First-principles data

Formula, Space group, Case, Functional, Remark, Compression modulus [GPa], observed
Sr2Ca2NiCo3, Pm, 2 + 2 superlattice, MACE-MPA-0 (machine-learned potential), -, 35, -
WMoAsPBr₂, P3m1, 1/1 SL, SevenNet-0+D3(BJ) (machine-learned potential), doubtful: it relaxed to a cell whose proportions differ from the given one's by over 8%, 51, -
intermetallic NiPtAl₄, Pmmn, 2/2 SL, GGA-PBEsol, -, 129, -
ordered HgSe₀.₅S₀.₅, P-4m2, 2/2 SL, CHGNet 0.3.0 (machine-learned potential), -, 47, -
MgMnW2O8, P-1, 2 + 2 superlattice, PET-OMat-S (machine-learned potential), not the ground state, 129, -
CrHfC2, I41/amd, -, GGA-PBEsol, -, 235, -
PdCuSe₄ (palladium copper selenide), P2/m, -, GGA-PBEsol, -, 48, -
Ni4Au, Immm, -, EAM (force field), -, 145, -
Cr₂Co₂SiGe, P-3m1, 2/2 SL, PET-OMat-S (machine-learned potential), -, 170, -
intermetallic LaCePt₈, P4/nmm, 2/2 SL, GGA-PBEsol, -, 177, -
Tl₂K₂SeS, P2₁/c, 2/2 SL, PET-OMat-S (machine-learned potential), -, 13, -
intermetallic Ni₂GaSnAl, P2/m, 1/1 SL, PET-OMat-S (machine-learned potential), -, 114, -
ordered Mo₀.₅W₀.₅, P4/nmm, 2/2 SL, EAM (force field), -, 291, -
intermetallic WFePt₂, P4/mmm, -, r2SCAN meta-GGA, -, 253, -
CsRbCd₂Sb₂ (cesium rubidium cadmium antimonide), P4mm, -, optB88-vdW, -, 21, -
intermetallic Ta₂Ti₂WRu₃, P4mm, 2/2 SL, HSE06 hybrid DFT, -, 248, -
CaScCuSe₃ (calcium scandium copper selenide), P2₁/m, -, PET-OMat-S (machine-learned potential), -, 53, -
Ag₂ScInS₄ (silver scandium indium sulfide), I-4, 1/1 SL, PET-MAD-S 1.6 (machine-learned potential), -, 54, -
NbPt3, I4/mmm, -, MACE-MPA-0 (machine-learned potential), -, 274, -
Mg₂SiGeO₆, C2/m, 1/1 SL, rigid-ion Morse (force field), -, 203, -
hcp Au, -, -, SevenNet-l3i5 (machine-learned potential), -, 136, "Au (fcc, Fm-3m): bulk modulus = 180 GPa"
ordered InAs₀.₅P₀.₅, P4/mmm, 1/1 SL, MACE-MPA-0 (machine-learned potential), -, 71, -
TaTiSi (tantalum titanium silicide), P4/mbm, 1/1 SL, PET-MAD-S 1.6 (machine-learned potential), -, 156, -
ordered Zn₀.₅Cd₀.₅Se, R3m, 1/1 SL, PET-MAD-S 1.6 (machine-learned potential), -, 53, -
Y₂Co₃RuSi₂Ge₂, Pm, 2/2 SL, PET-OMat-S (machine-learned potential), -, 133, -
TiCrMo2C2N2, P-3m1, 2 + 2 superlattice, PET-OMat-S (machine-learned potential), -, 318, -
ZrSnSe2S2, P-4, 2 + 2 superlattice, PET-OMat-S (machine-learned potential), -, 9, -
ordered ZrIn₀.₅Ga₀.₅, Cmmm, -, MACE-MPA-0 (machine-learned potential), -, 99, -
K₂Na₂PoTe, P4/nmm, 2/2 SL, PET-MAD-S 1.6 (machine-learned potential), -, 17, -
ordered CdSe₀.₅S₀.₅, P3m1, 1/1 SL, PBEsol+D3(BJ), -, 62, -
fluorite CeO₂, -, -, GGA-PBEsol, -, 192, bulk modulus = 220 GPa (fluorite)
Yb2PdPtSb2, Pmn21, 2 + 2 superlattice, r2SCAN meta-GGA, -, 89, -